formula; space group; system; functional; remark; result
Ti2GaC; R3m; (11-20) surface, 6.1 Å film; optB88-vdW; doubtful: it includes the strain energy of another functional's geometry; surface energy 2.46 J/m²
SrCaCu2As2; #164; (11-20) face, film thickness 8.3 Å; DFT (PBEsol); -; calculated band gap 0.53 eV
AgBiF4; I41md; Sn substituting for Bi, 1 in 4; hybrid DFT (HSE06); doubtful: a hybrid seldom loses a moment, so this one has probably kept a false state from its start; "calculated widest gap near the Fermi level 2.434 eV; calculated gap between filled and empty levels 0.000 eV; net spin moment of the cell 0.000 μB; largest spin moment on one atom 0.000 μB"
Ca2Pd2Ag; #71; -; r2SCAN+SOC; -; calculated band gap 0.00 eV
MgZnSnO4; #74; -; DFT (r2SCAN); -; volume 11.7 Å³ per atom
AgIn3; #187; (11-20) face, film thickness 9.7 Å; r2SCAN+D3(BJ); -; calculated band gap 0.00 eV
Sc3HfCu2; #99; (110) face, film thickness 4.5 Å; DFT (PBEsol); -; surface energy 1.37 J/m²
La10Co2InSn; #139; -; DFT (PBEsol); -; density of states within about 0.4 eV of the Fermi level 1.179 states/eV per atom
SrPt2CuSi2; P-3m1; -; hybrid DFT (HSE06); -; density of states within about 0.2 eV of the Fermi level 0.274 states/eV per atom
SrTiF6; #166; -; DFT (r2SCAN); -; energy of formation -3.93 eV per atom
Ti5TaIn4; #123; (101) face, film thickness 11.7 Å; HISS; -; calculated band gap 0.00 eV
CdZnSeTe; Pmm2; -; DFT (r2SCAN); -; "lattice constant a 4.287 Å; lattice constant b 4.344 Å; lattice constant c 6.153 Å"
Mg2Cd3STe4; #44; (100) face, film thickness 6.7 Å; HSEsol; -; calculated smallest direct gap 2.699 eV
Pb4SSe3; #2; Te dopant on a S site, 1 of 4 replaced; optB88-vdW; -; "calculated widest gap near the Fermi level 0.510 eV; calculated gap between filled and empty levels 0.510 eV"
Hf3TaSe8; P2/m; sheet, 1 layer; r2SCAN+D3(BJ); -; work function 5.05 eV
RhAuGa3; #12; (110) face, film thickness 13.1 Å; DFT (r2SCAN); doubtful: the cells may differ in a second way, such as a distortion that only some of them made, so their differences needn't come from the stated change; surface energy 0.84 J/m²
K2CdCl4; #12; (100) face, film thickness 17.2 Å; hybrid DFT (HSE06); -; ionization potential 6.97 eV
SrTl; #221; (110) face, film thickness 14.2 Å; DFT (PBEsol); -; calculated band gap 0.00 eV
CoNi4Si10; #12; Sb dopant on a Si site (site 1 of 5), 1 of 30 replaced; hybrid DFT (HSE06); -; substitution energy 2.08 eV
MgZr4Zn; #123; Hf dopant on a Zr site (next to 4 Mg and 8 Zr), 1 of 16 replaced; DFT-LDA; doubtful: it includes the strain energy of another functional's geometry; substitution energy 0.13 eV
MgZnMo2N4; #164; neutral Mo vacancy, calculated in a cell of 32 atoms; PBEsol+DMFT; -; "largest lasting moment of a d shell in the paramagnet 0.182 μB; largest instantaneous moment of a d shell 1.663 μB"
Ni3Cu; #166; (11-20) face, film thickness 6.2 Å; BEEF-vdW; -; "density of states within about 0.2 eV of the Fermi level 1.411 states/eV per atom; spin polarisation near the Fermi level -70.78 %; largest spin moment on one atom 0.724 μB"
Ba4AsBr5; Immm; (100) surface, 7.3 Å film; DFT (r2SCAN); -; work function 2.88 eV
ilmenite-type ZnSnO3; -; Cd dopant on a Sn site, 1 of 8 replaced; DFT (r2SCAN); -; "net spin moment of the cell 2 μB; largest spin moment on one atom 0.247 μB"